HSE06 hybrid DFT run on LaBi [P4/mmm, no. 123], under 3 GPa (remark: doubtful) finished: average band velocity magnitude at EF = 2.584 10⁵ m/s
HSE06 hybrid DFT run on Ag2NiAu [P4/mmm], at 6 GPa finished: average band velocity magnitude at EF = 8.021 10⁵ m/s
HSE06 hybrid DFT run on V2MoNi [P4/mmm, no. 123], under 1.5 GPa (remark: doubtful) finished: average band velocity magnitude at EF = 2.844 10⁵ m/s
MVS run on GaMnRh2 [P4/mmm, no. 123] (remark: doubtful) finished: average band velocity magnitude at EF = 3.807 10⁵ m/s
r²SCAN+rVV10 run on AsTe [Cmcm, no. 63] (remark: doubtful) finished: average band velocity magnitude at EF = 11.43 10⁵ m/s
WC run on WCu2Zn [P4/mmm, no. 123] (remark: doubtful) finished: average band velocity magnitude at EF = 6.326 10⁵ m/s
rev-vdW-DF2 run on Si [R-3m, no. 166] (remark: doubtful) finished: average band velocity magnitude at EF = 14.68 10⁵ m/s
MS-B86bl run on L12 Ni3Sn [Pm-3m, no. 221], +2.4% uniaxial strain parallel to [001] finished: average band velocity magnitude at EF = 1.504 10⁵ m/s, strain energy Es = 3.536 meV/atom, applied uniaxial stress (σ > 0 for tension) = 4.326 GPa
DFT (PBEsol) run on Ni3Al [Cmmm] (remark: doubtful) finished: average band velocity magnitude at EF = 2.281 10⁵ m/s
optPBE-vdW run on BaPdCuGa [R3m] (remark: doubtful) finished: average band velocity magnitude at EF = 5.014 10⁵ m/s
HSE06 hybrid DFT run on CsCl-type IrAl, +3% uniaxial strain parallel to [110] finished: average band velocity magnitude at EF = 6.118 10⁵ m/s
HSE06 hybrid DFT run on Au2AgSb [P4/mmm, no. 123] (remark: doubtful) finished: average band velocity magnitude at EF = 9.499 10⁵ m/s
WC run on B2 MnPd [Pm-3m, no. 221], under biaxial strain of -2% in the (111) plane (remark: not the ground state; doubtful) finished: average band velocity magnitude at EF = 4.834 10⁵ m/s
HSE06 hybrid DFT run on HfN [P63/mmc], -1.5% uniaxial strain along [0001] (remark: doubtful) finished: average band velocity magnitude at EF = 8.311 10⁵ m/s
BEEF-vdW run on WCo2Ni [P4/mmm, no. 123], -1.2% uniaxial strain parallel to [001] finished: average band velocity magnitude at EF = 2.232 10⁵ m/s, strain energy Es = 1.264 meV/atom, applied uniaxial stress (σ > 0 for tension) = -2.730 GPa
TPSS run on Cu2SnSb [P-6m2] (remark: doubtful) finished: average band velocity magnitude at EF = 8.485 10⁵ m/s
HSE06 hybrid DFT run on TaMo [Fd-3m], on the lattice of WMo (remark: doubtful) finished: average band velocity magnitude at EF = 7.810 10⁵ m/s
HSE06 hybrid DFT run on ZnBi2 [P-3m1, no. 164] finished: average band velocity magnitude at EF = 9.139 10⁵ m/s
r2SCAN meta-GGA run on L12 UAl3, +2.25% uniaxial strain parallel to [001] (remark: not the ground state; doubtful) finished: average band velocity magnitude at EF = 3.978 10⁵ m/s
r²SCAN-L run on PuNi3 [Pm-3m, no. 221] finished: average band velocity magnitude at EF = 0.989 10⁵ m/s
OFR2 run on BaSrIrMg [R3m], -1.2% biaxial strain in the (0001) plane (remark: doubtful) finished: average band velocity magnitude at EF = 3.218 10⁵ m/s
HSE06 hybrid DFT run on MgGa3 [Pm-3m, no. 221] (remark: doubtful) finished: average band velocity magnitude at EF = 14.43 10⁵ m/s
r²SCAN-L run on VPd3 [Pm-3m] (remark: doubtful) finished: average band velocity magnitude at EF = 2.508 10⁵ m/s
MS1 run on ordered AuCd0.5Zn0.5 [P4/mmm, no. 123], input structure: Cmmm, No. 65 (remark: doubtful) finished: average band velocity magnitude at EF = 14.21 10⁵ m/s, ΔE relative to P4/mmm = 62.27 meV/atom